formula	space group	case	theory	remark	result
Au2 Ga1 Mn1	Fm$\bar{3}$m	-	PET-OMat-S (machine-learned potential)	-	lowest optical phonon at the zone centre (negative if imaginary) 78.60 cm⁻¹
Al1 Ru2 Si1	Fm$\bar{3}$m	-	r2SCAN meta-GGA	-	lowest optical phonon at the zone centre (negative if imaginary) 208.0 cm⁻¹
Ga2 N1 P1	R3m	-	SevenNet-0 (machine-learned potential)	-	lowest optical phonon at the zone centre (negative if imaginary) 58.70 cm⁻¹
Co4 P4 S3 Se1	R3	(10$\bar{1}$0) plane strained biaxially by +1.2%	r2SCAN meta-GGA	-	lowest optical phonon at the zone centre (negative if imaginary) 183.8 cm⁻¹; mean electronic relative permittivity 17.80; long-wavelength refractive index (mean over directions) 4.219
Ag1 Be1 Ge1 Li1 S4	I$\bar{4}$	-	HSE06 hybrid DFT	-	lowest optical phonon at the zone centre (negative if imaginary) 71.37 cm⁻¹
Ti3PtN	Pm-3m	on the lattice of Cr3PtN	MACE-MPA-0 (machine-learned potential)	-	lowest optical phonon at the zone centre (negative if imaginary) 195.2 cm⁻¹
rhombohedral perovskite lanthanum gallate	-	under uniaxial strain of -3% in the [0001] direction	DFT (PBEsol)	-	lowest optical phonon at the zone centre (negative if imaginary) 75.93 cm⁻¹; mean lattice thermal conductivity at 300 K 4.707 W/(m K); lattice thermal conductivity across the c axis at 300 K 4.380 W/(m K); lattice thermal conductivity along the c axis at 300 K 5.362 W/(m K); mean lattice thermal conductivity at 300 K with a single isotope of each element 4.716 W/(m K)
Hf1 Ni1 S4 Zr1	Cm	-	PET-OMat-S+D3(BJ) (machine-learned potential)	-	lowest optical phonon at the zone centre (negative if imaginary) 97.02 cm⁻¹
Pd2 Ta1 W1	P4mm	-	r2SCAN meta-GGA	-	lowest optical phonon at the zone centre (negative if imaginary) 67.69 cm⁻¹
Cu3 Hf1 S4	P$\bar{4}$3m	same cell size and shape as HfAg$_{3}$S$_{4}$	HSE06 hybrid DFT	-	lowest optical phonon at the zone centre (negative if imaginary) -102.8 cm⁻¹
Ga3AlAs2Sb2	P3m1	-2% biaxial strain in the (11-20) plane	optPBE-vdW	-	lowest optical phonon at the zone centre (negative if imaginary) 32.84 cm⁻¹
Mo4 S2 Se5 Te1	P3m1	-	r²SCAN+rVV10	-	lowest optical phonon at the zone centre (negative if imaginary) 14.56 cm⁻¹
Ga6 S1 Se5	P3m1	1.5 GPa	rVV10	-	lowest optical phonon at the zone centre (negative if imaginary) 21.06 cm⁻¹
As2 In7 Sb5	R3m	-	PET-MAD-S 1.6 (machine-learned potential)	-	lowest optical phonon at the zone centre (negative if imaginary) 21.10 cm⁻¹
Rh2 Ta1	Cmmm	-	r2SCAN meta-GGA	-	lowest optical phonon at the zone centre (negative if imaginary) 86.69 cm⁻¹
MnRuNiAl	F-43m	+2.25% uniaxial strain along [001], other dimensions held	DFT (PBEsol)	-	lowest optical phonon at the zone centre (negative if imaginary) 189.7 cm⁻¹
Ag1 Cl4 In1	I$\bar{4}$	6 GPa	HSE06 hybrid DFT	doubtful: it relaxed to a cell whose proportions differ from the given one's by over 8%	lowest optical phonon at the zone centre (negative if imaginary) 39.19 cm⁻¹
Hf1 Ir1 Nb1 Ta1	F$\bar{4}$3m	-	DFT (PBEsol)	-	lowest optical phonon at the zone centre (negative if imaginary) 144.8 cm⁻¹; electron-phonon coupling constant λ 0.396; electrons' mean free path at 300 K 6.202 nm
Cd1 O3 Sr2	Imm2	(001) plane strained biaxially by +1.6%	HSE06 hybrid DFT	-	lowest optical phonon at the zone centre (negative if imaginary) -56.41 cm⁻¹
I3 Li2 Tl1	P$\bar{4}$m2	2 GPa	r2SCAN meta-GGA	-	lowest optical phonon at the zone centre (negative if imaginary) 26.33 cm⁻¹; mean electronic relative permittivity 4.218; long-wavelength refractive index (mean over directions) 2.054; birefringence (extraordinary less ordinary index) -0.077
Ag2 F6 Pt1	R$\bar{3}$	-	r2SCAN meta-GGA	-	lowest optical phonon at the zone centre (negative if imaginary) 46.21 cm⁻¹; mean electronic relative permittivity 3.049; long-wavelength refractive index (mean over directions) 1.746; birefringence (extraordinary less ordinary index) -0.131
Al1 Mn1 Rh2	P4/mmm	-	r2SCAN meta-GGA	-	lowest optical phonon at the zone centre (negative if imaginary) 138.9 cm⁻¹
Mo1 Si2 V1	P2/m	-	PET-OMAD-S (machine-learned potential)	-	lowest optical phonon at the zone centre (negative if imaginary) -132.8 cm⁻¹
Ga3 Pt1 Sr1	I4mm	5 GPa	MACE-MPA-0 (machine-learned potential)	-	lowest optical phonon at the zone centre (negative if imaginary) 77.66 cm⁻¹
HfZrCu2	P4mm	-	PET-OMAD-S (machine-learned potential)	-	lowest optical phonon at the zone centre (negative if imaginary) 125.2 cm⁻¹
NbGe2	I4/mmm	on the lattice of VGe2	HSE06 hybrid DFT	-	lowest optical phonon at the zone centre (negative if imaginary) 207.0 cm⁻¹
Ag4 Sb2 Sr1	R$\bar{3}$m	-	DFT (PBEsol)	-	lowest optical phonon at the zone centre (negative if imaginary) 44.23 cm⁻¹
Pb3 S4 Sn1	C2/m	-	r2SCAN meta-GGA	-	lowest optical phonon at the zone centre (negative if imaginary) -48.44 cm⁻¹
Ac4 N2 Se3	C2/m	-	HSE06 hybrid DFT	doubtful: it relaxed to a cell whose proportions differ from the given one's by over 8%	lowest optical phonon at the zone centre (negative if imaginary) 57.44 cm⁻¹
Co4 Sc1 Zr1	F$\bar{4}$3m	-	DFT (PBEsol)	-	lowest optical phonon at the zone centre (negative if imaginary) 131.9 cm⁻¹; electron-phonon coupling constant λ 0.299; electrons' mean free path at 300 K 3.267 nm
Br1 Fr2 I3 Tl2	Pm	under uniaxial strain of +2% in the [001] direction	DFT (PBEsol)	-	lowest optical phonon at the zone centre (negative if imaginary) 14.80 cm⁻¹
Ba3 Mg1 O1	Pm$\bar{3}$m	(001) plane strained biaxially by -1%	DFT-LDA	-	lowest optical phonon at the zone centre (negative if imaginary) 40.86 cm⁻¹